First-principles data

We ran r2SCAN+rVV10 on an isolated slab with 6 metal-atom layers built from bulk P42/nmc HfO<sub>2</sub> in the (110) orientation (H<sub>2</sub>O adsorbed on both surfaces at 2 per 26 Å² each, indexed to lattice parameters 3.6, 3.6 and 5.2 Å) (remark: the same calculation in HSE06 missed its lab check; it may have no barrier to the lower form; sensitive to the arrangement of H; only metastable; the k-mesh can miss a band edge) and found that its ionisation energy (from the bulk band edge, mean of both faces) is 5.95 eV. When a freestanding (-101)-oriented monoclinic ZrO<sub>2</sub> (P21/c) thin film with a thickness of 8 cation layers (35 Å² surface cell, 1 × (one O swapped for 2 F) on each of the top and bottom faces) is calculated with r2SCAN+rVV10 (remark: the same calculation in HSE06 missed its lab check; the k-mesh can miss a band edge), the ionisation energy (from the bulk band edge, mean of both faces) is 8.61 eV. We ran one-shot HSE06 on r2SCAN+rVV10 orbitals and geometries on a freestanding (110)-oriented monoclinic Hf<sub>0.5</sub>Zr<sub>0.5</sub>O<sub>2</sub> (P21/c) thin film with a thickness of 12 cation layers (Hf planes alternating with Zr planes, no capping or adsorbates) (remark: not checked against measurements; the k-mesh can miss a band edge) and found that its ionisation energy (face with the higher vacuum level) is 6.72 eV, its ionisation energy (face with the lower vacuum level) is 6.61 eV, its electron affinity (face with the higher vacuum level) is 1.55 eV, its electron affinity (face with the lower vacuum level) is 1.44 eV and its calculated band gap (counting any surface states) is 5.16 eV.